According to PBEsol on r²SCAN+rVV10 geometries, an isolated slab with 3 metal-atom layers built from bulk ferroelectric Pca21 HfO2 in the (001) orientation (polar axis along c, clean surfaces) (remark: not checked against measurements; it may have no barrier to the lower form; only metastable) has an electron potential energy in vacuum outside the positive polar surface minus that outside the negative one of -2.39 eV.
According to PBEsol on r²SCAN+rVV10 geometries, a free-standing (111) film of 5 cation layers cut from polar orthorhombic (Pca21) ZrO2 (polar axis c, with 3 NH3 taken up on each face per 46 Å² cell) (remark: not checked against measurements; sensitive to the arrangement of H) has an electron potential energy in vacuum outside the positive polar surface minus that outside the negative one of -1.18 eV.
According to PBEsol on r²SCAN+rVV10 geometries, a free-standing (001) film of 2 cation layers cut from polar orthorhombic (Pca21) Hf0.5Zr0.5O2 (polar axis c, Hf and Zr in alternate planes, with 1 × (OH⁻ added on the positive face and H⁺ added on the negative face) per 26 Å² cell) (remark: not checked against measurements; it may have no barrier to the lower form; sensitive to the arrangement of H; only metastable) has an electron potential energy in vacuum outside the positive polar surface minus that outside the negative one of 0.41 eV.
At the PBEsol on r²SCAN+rVV10 geometries level, the 5-cation-layer free-standing (0001) slab of hexagonal wurtzite GaN (P63mc) (pristine surface) (remark: not checked against measurements; unsure, as the film's gap is nearly or fully closed in r2SCAN+rVV10; it may have no barrier to the lower form; only metastable) shows an electron potential energy in vacuum outside the positive polar surface minus that outside the negative one of -2.37 eV.
At the PBEsol on r²SCAN+rVV10 geometries level, a free-standing (0001) film of 4 cation layers cut from wurtzite (P63mc) ZnO (2×2 cell, with 2 × (OH⁻ added on the positive face and H⁺ added on the negative face) per 36 Å² cell) (remark: not checked against measurements; sensitive to the arrangement of H) shows an electron potential energy in vacuum outside the positive polar surface minus that outside the negative one of -0.63 eV.
At the r²SCAN+rVV10 level, the 3-cation-layer free-standing (0001) slab of hexagonal wurtzite AlN (P63mc) (2×2 cell, adsorbates: OH⁻ (positive face) and H⁺ (negative face), coverage 3 per 33 Å² on each face) (remark: not checked against measurements; sensitive to the arrangement of H) shows an electron potential energy in vacuum outside the positive polar surface minus that outside the negative one of 0.84 eV.